one Cl atom on free-standing single-layer 1H-MoS2 with an opposite-face S divacancy of minimal separation, position: landing site; r2SCAN+rVV10; distance d from the membrane midplane: 1.72 Å; partial charge on Cl (Bader): -0.53 e; local magnetic moment of Cl (PAW sphere): 0.00 μ_B; nearest-neighbour Cl(guest)–Mo(sheet) separation: 2.43 Å; maximal single-atom displacement in the host sheet: 0.22 Å; total spin moment M_s: 1 μ_B
one Br atom on free-standing monolayer h-BN, single B vacancy with 3 rim atoms replaced by O, at the saddle point for passage through the sheet; r2SCAN+rVV10 (remark: bonds of the sheet break open); distance d from the membrane midplane: 0.16 Å; partial charge on Br (Bader): -0.57 e; local magnetic moment of Br (PAW sphere): 0.00 μ_B; nearest-neighbour Br(guest)–B(sheet) separation: 1.87 Å; maximal single-atom displacement in the host sheet: 2.94 Å; sheet deformation energy: 7.56 eV
one Ga atom on free-standing pristine monolayer 1H-WSe2, at its deepest site; r2SCAN+rVV10; vertical distance from the sheet midplane: 3.84 Å; atoms-in-molecules (AIM) charge on Ga: 0.40 e; Hirshfeld spin moment of Ga: 0.33 μ_B; total magnetization: 1 μ_B; shortest Ga–Se interatomic distance: 2.76 Å
one Cl atom on free-standing graphene with a divacancy whose 4 rim atoms each carry one H, position: landing site; r2SCAN+rVV10; distance d from the membrane midplane: 2.35 Å; partial charge on Cl (Bader): -0.32 e; local magnetic moment of Cl (PAW sphere): 0.06 μ_B; nearest-neighbour Cl(guest)–C(sheet) separation: 1.91 Å; maximal single-atom displacement in the host sheet: 0.36 Å; total spin moment M_s: 1 μ_B
single Zr atom on a pristine 2D GaSe sheet, one monolayer thick and freestanding, TS for passing through the sheet; r2SCAN+rVV10; vertical distance from the sheet midplane: 0.34 Å; atoms-in-molecules (AIM) charge on Zr: 1.36 e; Hirshfeld spin moment of Zr: 0.00 μ_B; total magnetization: 0.0 μ_B; shortest Zr–Se interatomic distance: 2.51 Å; shortest Zr–Ga interatomic distance: 2.62 Å
one Pt adatom on free-standing monolayer 1H-MoS2 with two S vacancies, one per face at the closest possible separation, under 2% biaxial tensile strain, where the atom settles on the sheet; r2SCAN+rVV10 (remark: this method missed its lab check); vertical distance from the sheet midplane: 1.89 Å
one Se atom on free-standing graphene with one N_4V_2 centre (a divacancy whose 4 rim atoms are N), position: landing site; r2SCAN+rVV10; distance d from the membrane midplane: 0.09 Å; partial charge on Se (Bader): 1.00 e; local magnetic moment of Se (PAW sphere): 0.06 μ_B; nearest-neighbour Se(guest)–N(sheet) separation: 2.00 Å; maximal single-atom displacement in the host sheet: 0.29 Å
isolated Pb atom on substrate-free 1T-TiS2 single layer with a cross-layer S vacancy pair on nearest-neighbour top and bottom sites, where the atom settles on the sheet; r2SCAN+rVV10 (remark: this method missed its lab check); vertical distance from the sheet midplane: 2.48 Å